With r²SCAN on r²SCAN+rVV10 geometries, we obtain for an O atom (bonded to H and O, and to Si of the surface; donating an H bond to O) of intact adsorbed H2O2 on dried a-SiO2 with strained, exposed Si atoms and 1.4 free OH groups per nm² (coverage 0.69 per nm²) (remark: one small patch, and a learned potential made the glass; the surface is metastable, as it has a lower form; less sure, as electrons probably drifted into a level that the hole pulls down) a Bader charge of O with the core hole (hole charge included) of -0.55 e and a screening electrons gained by the adsorbate with the core hole (Bader count, which overstates charge transfer) of 0.26.